Within HSE, Pd2CuIn [P3m1, no. 156] is found to have a calculated band gap of 0.00 eV.
The (11-20) surface of BeZn3S2Se2 [R3m] (3.8 Å film) was studied in SG4, where its calculated band gap equals 3.06 eV.